| Compound | Space group | Case | Theory | Bulk modulus B [GPa] |
|---|---|---|---|---|
| rhombohedral CoSc7Br12 | R-3, no. 148 | - | r²SCAN+rVV10 | 29 |
| tetragonal TmNi2P2 | I4/mmm, no. 139 | - | DFT-r2SCAN | 165 |
| NaAcS2 | I41/amd | - | r²SCAN+rVV10 | 44 |
| tetragonal Cu2InO4 | I41/a, no. 88 | - | r²SCAN+rVV10 | 183 |
| YCuIn2 | Cmcm | - | r²SCAN+rVV10 | 82 |
| cubic LaCu7O12 | Im-3, no. 204 | - | r²SCAN+U | 198 |
| Y3SbTe2 | I4/mmm | - | r²SCAN+rVV10 | 67 |
| Ru15CuB24 | P3m1 | - | DFT-r2SCAN | 305 |
| tetragonal ordered Hf0.5Zr0.5 | P4/mmm, no. 123 | no spin | DFT-r2SCAN | 97 |
| cubic Cu7Si | Fm-3m, no. 225 | - | r²SCAN+rVV10 | 174 |
| monoclinic Ba16Mn7ZrO32 | C2/m, no. 12 | - | r²SCAN+U | 107 |
| tetragonal Sc2Mg2Ag | I4/mmm, no. 139 | - | DFT-r2SCAN | 57 |
| Mo4O4(PO4)5 | Cc | - | r²SCAN+U | 52 |
| Hf4BN2 | Cmcm | - | DFT-PBEsol | 222 |
| orthorhombic Ni7Ge4 | Cmcm, no. 63 | - | DFT-r2SCAN | 182 |
| Sr5Cr5O14 | R-3m | - | DFT-r2SCAN | 131 |
| tetragonal YOF | P4/nmm, no. 129 | - | r²SCAN+rVV10 | 140 |
| cubic Fe17Ni12 | I-43m, no. 217 | - | DFT-r2SCAN | 187 |
| tetragonal Cu3AsS4 | - | - | r²SCAN+rVV10 | 86 |
| BiTa3O9 | Pnma | - | DFT-r2SCAN | 160 |
| K2Hg3Ge2S8 | Aea2 | - | DFT-r2SCAN | 20 |
| tetragonal Hf2Si | I4/mcm, no. 140 | - | r²SCAN+rVV10 | 151 |
| Cu2HgSiTe2Se2 | P1 | - | DFT-r2SCAN | 58 |
| rhombohedral As8Te3 | R-3m, no. 166 | - | r²SCAN+rVV10 | 41 |
| thiospinel CuTi2S4 | - | - | r²SCAN+rVV10 | 103 |
| wurtzite MgTe | - | - | r²SCAN+rVV10 | 38 |
| rhombohedral ZrTa2C2 | R-3m, no. 166 | - | DFT-r2SCAN | 251 |
| trigonal Y3PtAg2 | P-3m1, no. 164 | - | DFT-r2SCAN | 87 |
| orthorhombic YPtGe | Pnma, no. 62 | - | DFT-r2SCAN | 131 |
| ilmenite-type MnGeO3 | R-3, no. 148 | - | r²SCAN+U | 184 |
| tetragonal ZnRuO4 | I-4, no. 82 | - | DFT-r2SCAN | 10 |
| cubic TaRu3 | Pm-3m, no. 221 | - | DFT-r2SCAN | 300 |